{"formula": "LaB6", "sg": "Pm-3m", "case": "neutral La vacancy, 28 atoms per supercell", "xc": "DFT-PBEsol", "electronic density of states near the Fermi level (within about 0.4 eV) [states/eV per atom]": 0.062}
{"formula": "K2NaGaAs2", "sg": "C2/c", "case": "Pb-on-Ga substitution, 1 in every 4 substituted", "xc": "mBJ", "remark": "doubtful", "calculated largest E_g near the Fermi energy [eV]": 0.569}
{"formula": "MoVS4", "sg": "P-6m2", "case": "Cl-on-S substitution (next to 3 Mo), 1 in every 16 substituted", "xc": "r2SCAN+D3(BJ)", "electronic density of states near the Fermi level (within about 0.4 eV) [states/eV per atom]": 0.259, "spin polarization P close to the Fermi level [%]": -36.05, "total magnetic moment per cell [μB]": 3.114, "largest single-site spin moment (m_max) [μB]": 0.692}
{"formula": "ordered Al0.75Ga0.25P", "sg": "P-43m", "case": "neutral P vacancy, 32-atom simulation cell, with respect to the elemental phases", "xc": "DFT-PBE", "formation enthalpy [eV]": 4.06}
{"formula": "(1 1 0)-oriented Pb3S2Se surface", "sg": "I4/mmm", "case": "t_film = 6.1 Å", "xc": "HSE06@PBE", "IP [eV]": 4.81}
{"formula": "ordered Hf0.25Ti0.75O2", "sg": "Pm", "case": "neutral H interstitial defect, 24-atom simulation cell, with respect to the elemental phases", "xc": "DFT-PBE", "remark": "doubtful: it includes the strain energy of another functional's geometry", "formation enthalpy [eV]": 1.03}
{"formula": "AuCu3Sn4", "sg": "C2/m", "case": "(010) surface, 4.2 Å film", "xc": "PET-OMat-S (machine-learned potential)", "surface energy γ [J/m²]": 0.70}
{"formula": "ordered HfSi0.5Ge0.5O4", "sg": "P-1", "xc": "DFT-PBEsol", "formation energy from the elements [eV/atom]": -2.83}